First-principles data

- CaP$_{4}$ (No. 14): GGA-PBEsol formation energy from the elements -0.5 eV atom⁻¹